BiCu2SbSe4 [Pmn21], (105) surface; r²SCAN+D4; surface energy 0.4 J/m2
(102) chalcopyrite-type CuPN2 surface; r2SCAN meta-GGA; vacuum work function 5.5 eV